Computed values

- Sc$_{3}$PtMn$_{2}$ (P4/mmm): hybrid DFT (HSE06) transverse speed of sound in a polycrystal 2.752 km/s, elastic Debye temperature 338.4 K
- BC$_{2}$V$_{6}$ (R$\bar{3}$), +1% biaxial strain in the (0001) plane, other dimensions held: BEEF-vdW density of states within about 0.2 eV of the Fermi level 0.862 states/eV per atom
- ordered In$_{0.5}$Ga$_{0.25}$Al$_{0.25}$Sb$_{0.5}$As$_{0.5}$ (Cm), -1.6% uniaxial strain along [001]: DFT (r2SCAN) longest distance from Al to its first shell of neighbours 2.719 Å, mean transverse strain 0.409 %
- RuPtP (F-43m), +0.5% biaxial strain in the (110) plane: DFT (r2SCAN) density of states within about 0.2 eV of the Fermi level 0.332 states/eV per atom, mean Fermi velocity 8.753 10⁵ m/s, energy relative to the unstrained cell 0.747 meV/atom, mean in-plane stress, positive in tension 1.741 GPa
- rutile SnO$_{2}$, +1.6% uniaxial strain along [110]: hybrid DFT (HSE06) calculated smallest direct gap 2.833 eV, energy relative to the unstrained cell 3.399 meV/atom, uniaxial stress, positive in tension 5.539 GPa; vs lab value: SnO2 (P42/mnm): band gap 3.5 eV (n-type electrode)
- Lu2Pt3Pd3 (Pmmm): TM reflectance at 589 nm 51.17 %, refractive index at 589 nm 4.922, extinction coefficient at 589 nm 2.290, refractive index at 193 nm 1.244, extinction coefficient at 193 nm 1.936
- MnFeCo$_{4}$Ga$_{2}$ (R3m): DFT (PBEsol) lattice constant a 3.983 Å, lattice constant c 39.18 Å, density 8.996 g/cm³, mean distance to the nearest neighbour 2.423 Å, shortest distance from Ga to its first shell of neighbours 2.406 Å, longest distance from Ga to its first shell of neighbours 2.884 Å
- DyCoGa$_{5}$ (P4/mmm): DFT (PBEsol) density 8.212 g/cm³, mean distance to the nearest neighbour 2.578 Å, lattice constant a 4.145 Å, lattice constant c 6.708 Å, mean distance from the Dy site to its 12 nearest neighbours 2.930 Å; vs lab value: a = 4.216, c = 6.802 Å (HoCoGa5 type)
- BaMg$_{2}$P$_{2}$O$_{8}$ (P$\bar{3}$), -3% biaxial strain in the (0001) plane, other dimensions held: hybrid DFT (HSE06) calculated band gap 6.92 eV
- AuTlBr$_{4}$ (C2/m): hybrid DFT (HSE06) calculated band gap 1.52 eV
- ullmannite-type IrBiSe, +1.6% uniaxial strain along [111], other dimensions held: GLLB-SC hole mass (harmonic mean over directions) 0.304 m_e
- Ag$_{2}$CdZrSSe$_{3}$ (Amm2): DFT (PBEsol) electron effective mass 0.65 electron masses
- V$_{10}$NbW (C2/m), Immm order: BEEF-vdW (remark: doubtful: it includes the strain energy of another functional's geometry) energy relative to the C2/m order -0.900 meV/atom
- FeCo$_{2}$Ir$_{2}$ZnGa$_{2}$ (Fmm2): DFT (PBEsol) formation energy -0.25 eV per atom
- Hf$_{2}$SnTe$_{6}$ (C2/m): rVV10 bulk modulus 29 GPa
- In$_{5}$Bi$_{3}$S$_{3}$ (Pmm2): PET-OMAD-S (machine-learned potential) volume 34.6 Å³ per atom
- Mg$_{2}$LaNi$_{9}$ (R$\bar{3}$m): LDA (VWN) density of states within about 0.4 eV of the Fermi level 1.098 states/eV per atom
- Hf$_{3}$C$_{2}$Sb (P6$_{3}$/mmc), +1.5% biaxial strain in the (0001) plane: BEEF-vdW volume 16.1 Å³ per atom
- UAuC2 (P4/nmm): rVV10 density of states within about 0.2 eV of the Fermi level 1.013 states/eV per atom, spin polarisation near the Fermi level 31.71 %, largest spin moment on one atom 1.340 μB
- Hf4ZrTiN4O6 (Cm), at 6 GPa: DFT (r2SCAN) longest distance from N to its first shell of neighbours 2.197 Å, change in volume -2.908 %
- ordered NaTa$_{0.25}$Nb$_{0.75}$N$_{2}$ (P$\bar{4}$): DFT (PBEsol) median energy of the optical transitions 4.925 eV
- Ba$_{3}$CaSn$_{2}$O$_{9}$ (P$\bar{3}$m1), -2% biaxial strain in the (10-10) plane: vdW-DF2 density of states within about 0.4 eV of the Fermi level 0.896 states/eV per atom, energy relative to the unstrained cell 7.370 meV/atom, mean in-plane stress, positive in tension -3.495 GPa
- Cu$_{2}$ZnSi$_{2}$ (C2/m), -2% biaxial strain in the (001) plane: DFT (PBEsol) (remark: doubtful) energy relative to the unstrained cell 2.457 meV/atom
- CoZr$_{4}$N$_{5}$ (I4/m): r²SCAN+rVV10 (remark: not the ground state) magnetic moment 0.24 μB per atom
- LuSe$_{2}$ (Pmmn), -1.5% uniaxial strain along [100]: BEEF-vdW density of states within about 0.4 eV of the Fermi level 0.157 states/eV per atom
- ordered Al$_{0.5}$Ga$_{0.5}$Te (P4/nmm): DFT (r2SCAN) calculated band gap 0.00 eV
- POI$_{3}$ (Pmn2$_{1}$), +1.5% uniaxial strain along [001]: PET-MAD-S 1.6+D3(BJ) (machine-learned potential) energy relative to the unstrained cell 0.188 meV/atom, uniaxial stress, positive in tension 0.103 GPa
- Ba$_{4}$ZrSn$_{2}$RuO$_{12}$ (R$\bar{3}$m): BEEF-vdW magnetic moment 0.10 μB per atom
- FeCo4Ga3 (Pmmm): MACE-MPA-0 (machine-learned potential) lowest optical phonon at the zone centre (negative if imaginary) 91.39 cm⁻¹
- C2H8FN4O4P (Cc), -1.5% uniaxial strain along [001], other dimensions held: DD-RSH-CAM calculated band gap 9.57 eV
- post-perovskite Al$_{2}$O$_{3}$, at 3 GPa: GLLB-SC electron effective mass 0.42 electron masses
- CrRh$_{4}$NiGa$_{2}$ (P4/mmm): DFT (r2SCAN) (remark: doubtful) volume 13.3 Å³ per atom